The reaction Si-N + HCl → Si-Cl + H-N of one molecule with one Si-N bond in amorphous silicon nitride with excess silicon and 13 at.% incorporated H (SiN:H, simulated as Si52N56H16) (one typical site, r(Si–N) = 1.75 Å, CN of attacked Si = 1 H + 3 N, CN of leaving N = 3 Si, θ(Si–N–Si) = 108°, 133° from the reacting bond) was studied in r2SCAN+rVV10 (remark: the glass is a bond-switching model), where its zero-point correction ΔE_ZPE for the intact molecule adjacent to the bond before reaction (vs. isolated molecule and pristine glass) equals 0.08 eV and its ZPVE contribution to the reaction energy ΔE_r (w.r.t. the gas-phase reactant and guest-free glass) equals 0.16 eV.